{"formula": "Na3Mg2SbO6", "sg": "C2/m", "xc": "r2SCAN meta-GGA", "elastic constant (C46) [GPa]": -0.7}
{"formula": "C6H16MgO8", "sg": "P21/c", "xc": "r2SCAN+rVV10", "elastic constant (C11) [GPa]": 39.2, "elastic constant (C12) [GPa]": 11.1, "elastic constant (C13) [GPa]": 21.2, "elastic constant (C22) [GPa]": 31.7, "elastic constant (C23) [GPa]": 29.9, "elastic constant (C33) [GPa]": 99.1}